Calculated properties

r2SCAN run on SrMg2GeSi [I4mm] (remark: metallic, and in good metals electrons carry most of the heat) finished: bulk over shear modulus = 1.31, longitudinal sound speed = 5.61 km/s, transverse sound speed = 3.45 km/s, mean sound speed = 3.81 km/s, Debye temperature = 399 K, minimum lattice thermal conductivity = 0.86 W/(m K)
r2SCAN run on Rb2CeNi3S6 [Fmmm] finished: formation energy = -1.2 eV/atom